{"compound": "Ni₂RhP(110) surface", "space_group": "I4̄2m, #121", "system": "spin-restricted", "method": "r²SCAN", "surface energy [J/m²]": 1.21}
{"compound": "Y₆BiSe₄(130) surface", "space_group": "Cmcm, #63", "method": "r²SCAN", "surface energy [J/m²]": 0.61}
{"compound": "NdPt₂In₇(116) surface", "space_group": "I4/mmm, #139", "method": "r2SCAN+rVV10", "surface energy [J/m²]": 1.13}
{"compound": "GaAl₂As₃(133̄) surface", "space_group": "Cc, #9", "method": "r²SCAN", "surface energy [J/m²]": 0.82}
{"compound": "LaMg₃H₈(211) surface", "space_group": "Pm3̄m, #221", "method": "r²SCAN", "remark": "perhaps lowered by a distortion", "surface energy [J/m²]": 0.33}
{"compound": "BiTa₂O₆F(011) surface", "space_group": "Imma, #74", "method": "r²SCAN", "surface energy [J/m²]": 0.68}
{"compound": "YbPtIn", "space_group": "P-62m", "system": "(30-32) surface", "method": "r²SCAN", "surface energy [J/m²]": 1.08}
{"compound": "TiCoBi(100) surface", "space_group": "F4̄3m, #216", "system": "spin-restricted", "method": "GGA-PBEsol", "remark": "may be polar", "surface energy [J/m²]": 2.02}
{"compound": "Mn2Ga3", "space_group": "P-3m1", "system": "(01-12) surface", "method": "r²SCAN", "surface energy [J/m²]": 1.15}
{"compound": "orthorhombic silicon diselenide(100) surface", "method": "r2SCAN+rVV10", "surface energy [J/m²]": 0.13}
{"compound": "Mn₃RhAs₄(101̄) surface", "space_group": "P2/m, #10", "method": "r²SCAN", "surface energy [J/m²]": 0.84}
{"compound": "Cu₂ZnGeTeS₃(021) surface", "space_group": "Cm, #8", "method": "r²SCAN", "remark": "may be polar", "surface energy [J/m²]": 0.45}
{"compound": "Zr2Zn", "space_group": "I4/mmm", "system": "(107) surface", "method": "r²SCAN", "surface energy [J/m²]": 1.77}
{"compound": "LiSiBO₄(112) surface", "space_group": "I4̄, #82", "method": "r2SCAN+rVV10", "surface energy [J/m²]": 1.45}
{"compound": "2H-SiC", "space_group": "P63mc", "system": "(11-20) surface", "method": "r2SCAN+rVV10", "surface energy [J/m²]": 3.09, "experiment": "SiC (hexagonal, P63mc): mean surface energy 3 J/m²"}
{"compound": "LiAgI₂(101̄0) surface", "space_group": "P3m1, #156", "method": "r²SCAN", "surface energy [J/m²]": 0.13}
{"compound": "Sr₂IrO₅(100) surface", "space_group": "Pna2₁, #33", "method": "r2SCAN+rVV10", "surface energy [J/m²]": 1.07}
{"compound": "TmMn₄Si₂(010) surface", "space_group": "Cmmm, #65", "method": "r²SCAN", "surface energy [J/m²]": 1.83}
{"compound": "TiNb₃N₄(310) surface", "space_group": "Pm3̄m, #221", "method": "r²SCAN", "remark": "perhaps lowered by a distortion", "surface energy [J/m²]": 1.66}
{"compound": "cubic perovskite CsCaCl3", "space_group": "Pm-3m", "system": "(310) surface", "method": "r2SCAN+rVV10", "surface energy [J/m²]": 0.42}
{"compound": "ThOs₂Ge₂(001) surface", "space_group": "I4/mmm, #139", "method": "r²SCAN", "surface energy [J/m²]": 1.35}
{"compound": "Co₅SiB₂(111) surface", "space_group": "I4/mcm, #140", "method": "r²SCAN", "surface energy [J/m²]": 2.53}
{"compound": "MnCo", "space_group": "Pm-3m", "system": "(310) surface", "method": "r²SCAN", "surface energy [J/m²]": 2.33}
{"compound": "CaPbAl₄O₈(110) surface", "space_group": "Imm2, #44", "method": "r²SCAN", "surface energy [J/m²]": 1.44}
{"compound": "PbMgGa₂N₄(102) surface", "space_group": "I4̄2m, #121", "method": "r²SCAN", "surface energy [J/m²]": 1.67}
{"compound": "BiCu₃Ni₄O₁₂(301) surface", "space_group": "Im3̄, #204", "method": "r²SCAN", "surface energy [J/m²]": 1.32}
{"compound": "VMnGa₅(100) surface", "space_group": "Cmmm, #65", "method": "r²SCAN", "surface energy [J/m²]": 1.17}
{"compound": "zinc-blende boron phosphide(331) surface", "space_group": "F4̄3m, #216", "method": "r²SCAN", "remark": "may be polar", "surface energy [J/m²]": 2.42}
{"compound": "GeTe₂ (germanium ditelluride)", "space_group": "I4̄2d, #122", "system": "(103) face", "method": "r2SCAN+rVV10", "surface energy [J/m²]": 0.42}
{"compound": "PrPtBi(331) surface", "space_group": "F4̄3m, #216", "method": "r²SCAN", "surface energy [J/m²]": 1.17}
{"compound": "GdNiSi₂(110) surface", "space_group": "Cmcm, #63", "method": "r²SCAN", "surface energy [J/m²]": 1.54}
{"compound": "HfVTc(013) surface", "space_group": "Imma, #74", "method": "r²SCAN", "surface energy [J/m²]": 2.84}